Simulation summary

compound & space group & method & E$_{f}$ [eV/atom] \\
\hline
Cr5NiIr6 & Immm & r2SCAN & -0.2 \\
LiNd$_{4}$AuO$_{8}$ & Cmmm, No. 65 & r2SCAN & -2.9 \\
Au8ZnIn2 & Immm & r2SCAN & -0.1 \\
La$_{12}$Mn$_{5}$C$_{15}$ & P$\bar{6}$2m, No. 189 & r2SCAN & -0.3 \\